Q: What does r2SCAN + transition-state theory with r2SCAN vibrations give for the Nb vacancy on the Nb/Si-terminated (11-20) surface of C40 NbSi2 (unreconstructed surface, lowest-energy termination) (remark: this method missed its lab check on pure metals' adatoms; a lower path may exist; may not be converged with the cell's size; this ideal face wouldn't be stable in equilibrium)?
A: The log10 of the surface-defect hopping diffusivity in cm²/s at 300 °C, transverse to [001] is -18.9, the log10 of the surface-layer thickness–diffusivity product for mass transport (δD, cm^3 s^-1), 100 °C, across [001], at exact stoichiometry is -40.3, the log10 of the surface-layer thickness–diffusivity product for mass transport (δD, cm^3 s^-1), 300 °C, across [001], at exact stoichiometry is -28.7 and the log10 of the surface-layer thickness–diffusivity product for mass transport (δD, cm^3 s^-1), 400 °C, across [001], at exact stoichiometry is -25.5.

Q: What does r2SCAN + transition-state theory with r2SCAN vibrations give for the Pd adatom on the Si-terminated (001) surface of MnP-type PdSi (unreconstructed surface, lowest-energy termination) (remark: this method missed its lab check on pure metals' adatoms; its lowest form is 2 × Si vacancy plus 2 × Si adatom plus Pd adatom; a lower path may exist; a lower form of the defect may exist; may depend on the cell's size; this ideal face wouldn't be stable in equilibrium)?
A: The lg D_defect (D in cm²/s, 300 °C, along [010]) is -12.5.